Simulation summary

Calculations on MgZnSi2Sb3P (P1) (uniaxially strained by -1.6% along [001]) with DFT (PBEsol) yield an energy relative to the unstrained cell of 1.592 meV/atom and a uniaxial stress, positive in tension of -1.222 GPa.

Calculations on GaAsO4 (Cmmm) with PET-OMAD-S (machine-learned potential) yield a shear modulus (Hill average) of 105.9 GPa, a Young's modulus (Hill average) of 268.4 GPa, a Poisson's ratio (Hill average) of 0.268, a longitudinal speed of sound in a polycrystal of 7.535 km/s, a transverse speed of sound in a polycrystal of 4.243 km/s and an elastic Debye temperature of 656.3 K.

With rVV10, we obtain for PoSe2 (C2/m) a bulk modulus of 35 GPa.

Calculations on InAl2AsPSb (C2) with optB88-vdW (remark: doubtful: it includes the strain energy of another functional's geometry) yield an energy of mixing from InAl2P2Sb and InAl2As2Sb in the Imm2 structure of 0.456 meV/atom.

With DFT (r2SCAN), we obtain for LiCuGa2SeS3 (P1) a hole mass (harmonic mean over directions) of 0.662 m_e, a highest zone-centre vibration of the computed cell of 402.3 cm⁻¹ and an energy of mixing from LiCuGa2Se4 and LiCuGa2S4 in the I-4 structure of 4.092 meV/atom.

With DFT (PBEsol), we obtain for V4NbB4 (I4/m) an elastic constant C33 of 519.0 GPa, an elastic constant C44 of 67.23 GPa, a Poisson's ratio (Hill average) of 0.276, a longitudinal speed of sound in a polycrystal of 7.949 km/s, a transverse speed of sound in a polycrystal of 4.419 km/s and an elastic Debye temperature of 660.6 K.

With hybrid DFT (HSE06), we obtain for In3Ga5P2As6 (R3m) (at 1 GPa) a theoretical band gap of 0.73 eV.

With DFT (PBEsol), we obtain for MgInNO (Pmc21) (remark: doubtful) a hole mass (harmonic mean over directions) of 1.521 m_e.

Calculations on NbO2 (R3m) with PBEsol+DMFT yield a theoretical band gap of 0.00 eV. When NbO2 (I41/a) is measured, the band gap is 0.88 eV.

Calculations on MnFeAuC (P2/m) with DFT (r2SCAN) yield a density of states within about 0.4 eV of the Fermi level of 0.493 states/eV per atom, a spin polarisation near the Fermi level of -53.66 %, a highest zone-centre vibration of the computed cell of 657.2 cm⁻¹, a largest spin moment on one atom of 2.742 μB and an energy of mixing from Mn2AuC and Fe2AuC in the R-3m structure of 2.467 meV/atom.

Calculations on Pb2SSe (I-42d) with r2SCAN+rVV10 (remark: doubtful) yield a hole mass (harmonic mean over directions) of 0.572 m_e.

Calculations on TiV2Ru (F-43m) (at 6 GPa) with HISS yield a lowest optical phonon at the zone centre (negative if imaginary) of 172.5 cm⁻¹.

With TM, we obtain for LiInS2 (P-4m2) an energy of formation of -1.00 eV per atom.

Calculations on Hf2CrPd (Fm-3m) with DFT (r2SCAN) yield a density of states within about 0.2 eV of the Fermi level of 0.600 states/eV per atom, a mean Fermi velocity of 3.064 10⁵ m/s, a shear modulus (Hill average) of 60.81 GPa, a Young's modulus (Hill average) of 162.0 GPa, an elastic constant C11 of 265.1 GPa and an elastic constant C12 of 109.2 GPa.

With AM05, we obtain for SrCu3Ag2 (P6/mmm) (remark: doubtful) a density of states within about 0.2 eV of the Fermi level of 0.451 states/eV per atom.

Calculations on HfAuIn (F-43m) with DFT (r2SCAN) (remark: without LO-TO splitting) yield a top optical phonon of 161 cm⁻¹.

With hybrid DFT (HSE06), we obtain for Rb2AcLaSe4 (P2/m) an energy of formation of -2.01 eV per atom.

Calculations on TiCoRuCu (F-43m) with MACE-MPA-0 (machine-learned potential) yield a volume of 13.0 Å³ per atom.

With DFT (PBEsol), we obtain for AgHg2BSe3S (Pmn21) a transverse speed of sound in a polycrystal of 1.659 km/s and an elastic Debye temperature of 196.6 K.

Calculations on Zr4TiIn (P4/mmm) with DFT-LDA yield a density of states within about 0.2 eV of the Fermi level of 1.095 states/eV per atom.

With hybrid DFT (HSE06), we obtain for Pb3Sn2Se5 (R-3m) an energy of formation of -0.52 eV per atom.

With DFT-LDA, we obtain for CdSiBi2 (I-42d) (-2% uniaxial strain along [100]) a lowest optical phonon at the zone centre (negative if imaginary) of 17.34 cm⁻¹.

Calculations on SnGeSi6 (Cm) with DFT-LDA yield an energy of formation of 0.06 eV per atom.

Calculations on Ti4PtCu (P4/mmm) with PET-OMat-S (machine-learned potential) yield a lowest optical phonon at the zone centre (negative if imaginary) of 93.84 cm⁻¹.

Calculations on FrLiHgS2 (I-4m2) (+1.5% shear strain between [110] and [001]) with DFT (PBEsol) (remark: doubtful) yield a mean electronic relative permittivity of 5.967 and a long-wavelength refractive index (mean over directions) of 2.443.

With r2SCAN+D3(BJ), we obtain for TiNBr (R-3m) a theoretical band gap of 0.77 eV.

With PET-OMat-S (machine-learned potential), we obtain for TiNbMoZn (P4mm) a bulk modulus of 142 GPa.

Calculations on Ir3Ga2Al (P4/mmm) with SevenNet-0 (machine-learned potential) (remark: without LO-TO splitting) yield a top optical phonon of 323 cm⁻¹.

With B3LYP, we obtain for Si3GeSn2 (I-4m2) (biaxially strained by +3% in the (001) plane) a theoretical smallest direct gap of 0.689 eV.

Calculations on GaBrI2 (P-1) (at 2 GPa) with r2SCAN+D3(BJ) yield a volume of 33.6 Å³ per atom.

With LDA (VWN), we obtain for Mo2Pb3Sb (Fmm2) (with the lattice vectors of Mo2Sn3Sb) a density of states within about 0.2 eV of the Fermi level of 0.576 states/eV per atom.

With DFT (r2SCAN), we obtain for HfTaAl (Ima2) a density of states within about 0.2 eV of the Fermi level of 0.414 states/eV per atom, a Drude plasma energy (mean over directions) of 2.929 eV and a resistivity times mean free path, ρλ (mean over directions) of 23.55 10⁻¹⁶ Ω m².